half-cell reaction [Cu(C₉H₆NO)(H₂O)₄]⁺(aq) + e⁻ ⇌ [Cu(C₉H₆NO)(H₂O)](aq) + 3 H₂O in water, ligand, in any protonation state: 8-hydroxyquinolinate / LC-ωPBE-D3(BJ)/SMD//B3LYP-D4 with no outer waters and a literature proton hydration energy (remark: the same calculation in ωB97M-V/SMD missed its lab check; the method's mean absolute error on like measurements is 0.44 V) / standard reduction potential vs SHE: 0.29 V
aqueous [TiF₃(OH)₂]⁻/[TiF₃(OH)₂]²⁻ couple / r²SCAN-D4/SMD//B3LYP-D4 with 12 explicit outer waters (remark: the method's mean absolute error on like measurements is 0.30 V) / standard reduction potential vs SHE: -1.35 V
[Cu(HO₂)(H₂O₂)(O₂)(H₂O)](aq) + e⁻ ⇌ [Cu(HO₂)₃(H₂O)]⁻(aq), ligand, in any protonation state: peroxide / ωB97M-V/C-PCM//B3LYP-D4 with no outer waters and a literature proton hydration energy (remark: the same calculation in ωB97M-V/SMD missed its lab check; a ligand is largely a radical, so the oxidation state is only formal) / standard reduction potential vs SHE: 0.52 V
aqueous half-reaction [TiOF(H2O)4]⁺ + e⁻ ⇌ [TiF(OH)2(H2O)3] / ωB97M-V/SMD//B3LYP-D4 with no outer waters and a literature proton hydration energy (remark: this method missed its lab check; the method's mean absolute error on like measurements is 0.49 V) / standard reduction potential vs SHE: -0.21 V
aqueous half-reaction [TiOF4]²⁻ + H2O + H⁺ + e⁻ ⇌ [TiF4(OH)(H2O)]²⁻ / r²SCAN-D4/SMD//B3LYP-D4 with 12 explicit outer waters (remark: the method's mean absolute error on like measurements is 0.30 V) / standard reduction potential vs SHE: -0.75 V
aqueous [WO₂F₂(OH)₂]²⁻/³⁻ couple / ωB97M-V/SMD//B3LYP-D4 with 12 explicit outer waters (remark: the method's mean absolute error on like measurements is 0.19 V; a structure keeps a stray imaginary mode) / standard reduction potential vs SHE: -1.52 V
aqueous one-electron couple [WO₂Cl₂(OH)(H₂O)]⁻ + e⁻ ⇌ [WOCl₂(OH)₃]²⁻ / r²SCAN-D4/SMD//B3LYP-D4 with 12 explicit outer waters (remark: the method's mean absolute error on like measurements is 0.30 V) / standard reduction potential vs SHE: -0.73 V
the aqueous half-reaction [WO2F2(H2O)2] + e⁻ ⇌ [WOF2(OH)2]⁻ + H2O / ωB97M-V/SMD//B3LYP-D4 with 12 explicit outer waters (remark: the method's mean absolute error on like measurements is 0.19 V) / standard reduction potential vs SHE: -0.66 V
the aqueous half-reaction [TiCl(OH)(H2O)4]²⁺ + e⁻ ⇌ [TiCl(OH)(H2O)4]⁺ / ωB97M-V/SMD//B3LYP-D4 with no outer waters and a literature proton hydration energy (remark: this method missed its lab check; the method's mean absolute error on like measurements is 0.49 V) / standard reduction potential vs SHE: 1.06 V
reduction [WO₂Cl₂(OH)(H₂O)]⁻ + H⁺ + e⁻ = [WOCl₂(OH)₂(H₂O)]⁻ in aqueous solution / ωB97M-V/SMD//B3LYP-D4 with 12 explicit outer waters (remark: the method's mean absolute error on like measurements is 0.19 V) / standard reduction potential vs SHE: -0.13 V
half-cell reaction [Cu(C₃H₆NO₂)(H₂O)₄]⁺(aq) + e⁻ ⇌ [Cu(C₃H₆NO₂)(H₂O)](aq) + 3 H₂O in water, ligand, in any protonation state: β-alaninate / PBE0-D3(BJ)/SMD//B3LYP-D4 with no outer waters and a literature proton hydration energy (remark: the same calculation in ωB97M-V/SMD missed its lab check; the method's mean absolute error on like measurements is 0.38 V) / standard reduction potential vs SHE: 0.11 V
aqueous half-reaction [Cu(C₆H₅N₃)₂(H₂O)₄]²⁺ + e⁻ ⇌ [Cu(C₆H₅N₃)₂(H₂O)₂]⁺ + 2 H₂O, ligand, in any protonation state: benzotriazole / r²SCAN-D4/SMD//B3LYP-D4 with 12 explicit outer waters (remark: the method's mean absolute error on like measurements is 0.30 V) / standard reduction potential vs SHE: 0.37 V